When orthorhombic Au1 Ga2 Sn1 Sr1 (Imm2) is calculated with r2SCAN meta-GGA, the ratio of absorption cross-section to particle volume for a small sphere suspended in water at wavelengths of 400 to 700 nm is 14 μm²/μm³ and the ratio of absorption cross-section to particle volume for a small sphere suspended in water at wavelengths of 700 to 1350 nm is 5.5 μm²/μm³. We ran r2SCAN meta-GGA on orthorhombic Ca3 In11 (Immm) and found that its ratio of absorption cross-section to particle volume for a small sphere suspended in water at wavelengths of 400 to 700 nm is 10 μm²/μm³ and its ratio of absorption cross-section to particle volume for a small sphere suspended in water at wavelengths of 700 to 1350 nm is 3.6 μm²/μm³. When tetragonal Ca1 In5 Mg4 (P4/mmm) is calculated with r2SCAN meta-GGA, the ratio of absorption cross-section to particle volume for a small sphere suspended in water at wavelengths of 400 to 700 nm is 11 μm²/μm³ and the ratio of absorption cross-section to particle volume for a small sphere suspended in water at wavelengths of 700 to 1350 nm is 1.5 μm²/μm³. When hexagonal Co1 P2 Sc6 (P-62m) is calculated with r2SCAN meta-GGA, the ratio of absorption cross-section to particle volume for a small sphere suspended in water at wavelengths of 400 to 700 nm is 18 μm²/μm³ and the ratio of absorption cross-section to particle volume for a small sphere suspended in water at wavelengths of 700 to 1350 nm is 5.7 μm²/μm³. When orthorhombic Co1 Ge2 Sm1 (Cmcm) is calculated with r2SCAN meta-GGA, the ratio of absorption cross-section to particle volume for a small sphere suspended in water at wavelengths of 400 to 700 nm is 15 μm²/μm³ and the ratio of absorption cross-section to particle volume for a small sphere suspended in water at wavelengths of 700 to 1350 nm is 8.3 μm²/μm³. When quadruple perovskite YCu3Mn4O12 is calculated with r2SCAN+U, the ratio of absorption cross-section to particle volume for a small sphere suspended in water at wavelengths of 400 to 700 nm is 7.6 μm²/μm³ and the ratio of absorption cross-section to particle volume for a small sphere suspended in water at wavelengths of 700 to 1350 nm is 3.4 μm²/μm³. We ran r2SCAN meta-GGA on orthorhombic Cu1 Sn6 Sr2 (Amm2) and found that its ratio of absorption cross-section to particle volume for a small sphere suspended in water at wavelengths of 400 to 700 nm is 20 μm²/μm³ and its ratio of absorption cross-section to particle volume for a small sphere suspended in water at wavelengths of 700 to 1350 nm is 3.6 μm²/μm³. We ran r2SCAN meta-GGA on tetragonal Ag1 Pd1 Sn2 Sr1 (I-4m2) and found that its ratio of absorption cross-section to particle volume for a small sphere suspended in water at wavelengths of 400 to 700 nm is 24 μm²/μm³ and its ratio of absorption cross-section to particle volume for a small sphere suspended in water at wavelengths of 700 to 1350 nm is 8.9 μm²/μm³. When CaCuSi3 (I4mm) is calculated with r2SCAN meta-GGA, the ratio of absorption cross-section to particle volume for a small sphere suspended in water at wavelengths of 400 to 700 nm is 9.2 μm²/μm³ and the ratio of absorption cross-section to particle volume for a small sphere suspended in water at wavelengths of 700 to 1350 nm is 4.4 μm²/μm³. When orthorhombic Ga2 Ge1 Si1 Sr3 (Imm2) is calculated with r2SCAN meta-GGA, the ratio of absorption cross-section to particle volume for a small sphere suspended in water at wavelengths of 400 to 700 nm is 12 μm²/μm³ and the ratio of absorption cross-section to particle volume for a small sphere suspended in water at wavelengths of 700 to 1350 nm is 4.4 μm²/μm³. When tetragonal Hf1 N1 V1 (P4/nmm) is calculated with r2SCAN meta-GGA, the ratio of absorption cross-section to particle volume for a small sphere suspended in water at wavelengths of 400 to 700 nm is 14 μm²/μm³ and the ratio of absorption cross-section to particle volume for a small sphere suspended in water at wavelengths of 700 to 1350 nm is 8.8 μm²/μm³. We ran r2SCAN meta-GGA on Pd4AuHgAs (P4/mmm) and found that its ratio of absorption cross-section to particle volume for a small sphere suspended in water at wavelengths of 400 to 700 nm is 18 μm²/μm³ and its ratio of absorption cross-section to particle volume for a small sphere suspended in water at wavelengths of 700 to 1350 nm is 4.8 μm²/μm³. We ran r2SCAN meta-GGA on tetragonal In1 Pt9 Sb2 (P4/mmm) and found that its ratio of absorption cross-section to particle volume for a small sphere suspended in water at wavelengths of 400 to 700 nm is 8.3 μm²/μm³ and its ratio of absorption cross-section to particle volume for a small sphere suspended in water at wavelengths of 700 to 1350 nm is 2.3 μm²/μm³. When Ac2IrHg (R-3m) is calculated with r2SCAN meta-GGA, the ratio of absorption cross-section to particle volume for a small sphere suspended in water at wavelengths of 400 to 700 nm is 22 μm²/μm³ and the ratio of absorption cross-section to particle volume for a small sphere suspended in water at wavelengths of 700 to 1350 nm is 5.1 μm²/μm³. We ran r2SCAN meta-GGA on La2Rh3 (Fdd2) and found that its ratio of absorption cross-section to particle volume for a small sphere suspended in water at wavelengths of 400 to 700 nm is 12 μm²/μm³ and its ratio of absorption cross-section to particle volume for a small sphere suspended in water at wavelengths of 700 to 1350 nm is 3.6 μm²/μm³. When orthorhombic Nb5 Rh1 Ta6 (Immm) is calculated with r2SCAN meta-GGA, the ratio of absorption cross-section to particle volume for a small sphere suspended in water at wavelengths of 400 to 700 nm is 14 μm²/μm³ and the ratio of absorption cross-section to particle volume for a small sphere suspended in water at wavelengths of 700 to 1350 nm is 3.8 μm²/μm³.